HSE06 run on AgHgSbSe2 (P21/m) finished: calculated band gap = 0.4 eV